First-principles data

| Formula | Space group | Case | Functional | Result |
|---|---|---|---|---|
| trigonal GaAlNAs (11-20) surface | P3m1 | 7.0 Å film | PET-OMat-S (machine-learned potential) | surface energy γ 0.0 J m-2 |
| VF4 | P21/c | sheet, 1 layer | r²SCAN+D3(BJ) | valence band maximum below the vacuum level 8.3 eV |
| MgZn2Te3 | P3m1 | As substituting for Te (next to 4 Zn), 1 in 12 | PET-OMAD-S (machine-learned potential) | energy of substitution 1.1 eV |
| CrSiTe₃ | - | neutral Si on the Cr site (Si_Cr) in a sheet, 30-atom cell | DFT-r2SCAN | electron work function 4.6 eV |